Calculated properties

When the protonolysis reaction Ru(NH₂)₂F₃(g) + NH₃(g) → Ru(NH₂)₃F₂(g) + HF(g) is calculated with ωB97X-D3(BJ), the Ru–F bond distance (reacting bond, first reactant) is 1.91 Å, the Mayer bond index for the Ru-F bond that reacts in the first reactant is 0.79, the Hirshfeld charge q_Ru in reactant 1 is 0.81 e, the R_H–N (reacting bond in reactant 2) is 1.01 Å and the Mayer bond order in reactant 2 of the H–N bond involved in the reaction is 1.00.

When the pre-reaction complex of the gas-phase silylation RuF₅ + SiHCl₃ → Ru(SiCl₃)F₄ + HF (quartet spin state) is calculated with ωB97X-D3(BJ), the Ru–F separation for the bond that undergoes scission in the reaction is 1.85 Å, the MBO of the Ru–F bond that breaks in the reaction is 0.80, the H–Si separation for the bond that undergoes scission in the reaction is 1.46 Å, the MBO of the H–Si bond that breaks in the reaction is 0.95, the Ru-Si bond distance (bond that forms during the reaction) is 3.59 Å and the MBO(Ru–Si) for the bond formed during the reaction is 0.00.